DFT results

ScSe3 [P21/m, No. 11] | optB86b-vdW | volume: 23 Å³/atom
Hf3ZnN [Cmcm] | r2SCAN+rVV10, from the Fermi surface | mean plasma frequency: 3.89 eV
CuZr4P [P4/mcc, No. 124], (100) face | DFT (r2SCAN) | surface energy: 2.0 J/m2
HgCa3 [Pnma, No. 62] | DFT (r2SCAN) (remark: the magnetic order is undecided) | net moment: 0.0 μB/atom
NiMn3Hf2 [P63/mmc, No. 194] | DFT (r2SCAN) | net moment: 1.3 μB/atom
Hf7N8 [P-1, No. 2], wavelength: 633, thickness: 10 | DFT (r2SCAN) | redness a*: -1 | yellowness b*: 57 | chroma C*: 57 | share of sunlight that a flat surface absorbs: 39 % | transmittance of daylight through a film 10 nm thick: 69 % | width of the hyperbolic range of photon energy: 0.00 eV
Be2MgSe3 [Cc, No. 9] | DFT (r2SCAN) | density: 3.88 g/cm³ | energy above competing phases: 51 meV/atom | cohesive energy: 3.88 eV/atom
TiFe3Bi3BaO12 [R3, No. 146] | r2SCAN+U | bulk modulus: 107 GPa
Zn3TeSe2 [Cc, No. 9] | r2SCAN+rVV10 | largest acousto-optic figure of merit for longitudinal sound: 7.13 10⁻¹⁵ s³/kg | largest Brillouin figure n⁷p²/ρv: 24.3 10⁻⁹ m² s/kg | change of the mean refractive index with pressure: -3.04 10⁻³ per GPa | largest stress-optic coefficient: 25 per TPa
MnIrSi [Pnma], double counting: fixed, kelvin: 600 | r2SCAN+DMFT at 600 K with a fixed double counting | magnetic ions' share of the states at the poorer edge of the gap by DMFT, taken as 0 if there is no gap or a wide band sets it: 0.00 %
Bi2CaTe4 [R-3m, No. 166] | AMSET without the carriers' screening of phonons (r2SCAN's bands fitted to HSE06's, with spin-orbit coupling) | share of polar phonons in the pure crystal's scattering of electrons at 600 K: 96 % | ratio of the best axis's peak power factor with electrons at 600 K by AMSET to the worst axis's at that doping: 11.3 | peak power factor with electrons at 600 K by AMSET along the best axis: 6.7 μW/(cm K²) | conductivity with 10¹⁹ electrons per cm³ at 600 K by AMSET: 159 S/cm | mobility with 10¹⁹ electrons per cm³ at 600 K by AMSET: 89 cm²/(V s)
Tm2Mn2O7 [Fd-3m] | hybrid DFT (HSE06) (remark: 4f levels left out) | calculated band gap: 2.8 eV